[DFT (PBEsol)] Nb₆O₃SiC₂ (space group C2, No. 5): average distance from C to its 6 nearest neighbors = 2.286 angstrom, average distance from Si to its 6 nearest neighbors = 2.402 angstrom